Simulation summary

S substituting for Sc at the Σ5 (310)[001] symmetric tilt grain boundary in L1_2-Al₃Sc, substituting on the most open Sc site, one solute atom per 1.06 nm² by DFT-r2SCAN (remark: not checked against measurements; the solute relaxes over 1 Å off that site) → segregation energy from substitutional solution in the Al₃Sc bulk (negative when the solute is bound) -1.19 eV